According to GGA-PBEsol, MnAl2 [P4/mmm] has a formation energy of -0.18 eV/atom.
According to MACE-MPA-0 (machine-learned potential), the Fe-Ga-Al compound Fe₃GaAl₂ [P4/mmm] has a formation energy of -0.24 eV/atom.
According to r2SCAN meta-GGA, LiMgPtPb [F-43m] has a formation energy of -0.54 eV/atom.
At the HSE06 hybrid DFT level, ZrHfSi₄C₆ [Cm] (remark: doubtful: it includes the strain energy of another functional's geometry) shows a formation energy of -0.12 eV/atom.
According to PET-OMAD-S (machine-learned potential), Ti3Pt4Bi4 [I-42m] has a formation energy of -0.49 eV/atom.
At the GGA-PBEsol level, AlNa₂BO₄ [I4̄] shows a formation energy of -2.45 eV/atom.
According to r2SCAN+SOC, Si₃GeC₄ [Cm] (Cm configuration, 38% heteroatomic pairs) (remark: doubtful: it includes the strain energy of another functional's geometry) has a formation energy of -0.18 eV/atom.
At the HSE06 hybrid DFT level, Mo4GeC2As [P-6m2] shows a formation energy of -0.07 eV/atom.